Computed values

Calculations on the (010) surface of CoRhAs2 [P21/m] (5.3 Å film) with r²SCAN+rVV10 yield a work function of 4.99 eV. With LDA, we obtain for Al3 Fe1 Ti2(10-10) [No. 194] (13.1 Å film) (remark: doubtful) a work function of 3.82 eV. With r²SCAN+SOC, we obtain for C1 Hf2 N1 Zr2(100) [No. 65] (3.8 Å film) a work function of 3.69 eV. Calculations on a (100) film of YHfSb (about 8 Å thick (on the ordered crystal's own axes), with Gd for the outermost Y) with HSE06 yield a work function of 3.33 eV. Calculations on the (11-20) surface of Sr2MgZn [R3m] (4.7 Å film) with HSE06 yield a work function of 2.66 eV. With HSE06, we obtain for the (110) surface of Mg5In4Al [P4/mmm] (6.8 Å film) a work function of 3.89 eV. Calculations on Nb1 Ni1 Si2 Zr1(100) [No. 12] (8.7 Å film) with HSE06 yield a work function of 3.74 eV. With PBEsol, we obtain for the (010) surface of BaAg2VS4 [I222] (10.5 Å film) a work function of 4.64 eV. Calculations on the (110) surface of TiTa4W5 [P4/mmm] (9.0 Å film) with r²SCAN+SOC yield a work function of 4.87 eV. With vdW-DF2, we obtain for ordered NiGa0.8Al0.2(101) [No. 123] (8.5 Å film) a work function of 4.97 eV. With r²SCAN+SOC, we obtain for the (001) surface of Zr3Au2Zn4 [C2/m] (21.0 Å film) a work function of 4.20 eV. Calculations on a (100) thin film of Ga1 In1 N3 Y1 (about 11 Å thick (on the ordered crystal's own axes), with As for the outermost N) with AM05 yield a work function of 5.18 eV. Calculations on a (110) thin film of Mg1 Pt2 Y1 (about 7 Å thick) with HSE06 yield a work function of 3.79 eV. With PBEsol, we obtain for As2 Mo1 Ta1(10-10) [No. 164] (5.7 Å film) a work function of 4.63 eV. Calculations on Cu1 Ga1 V2(010) [No. 11] (7.8 Å film) with r²SCAN+rVV10 yield a work function of 4.08 eV. Calculations on a (101) film of Sc3CuAl2 (about 12 Å thick ({310} on the underlying cubic axes), with Ga for the outermost Al) with HSE06 yield a work function of 3.64 eV.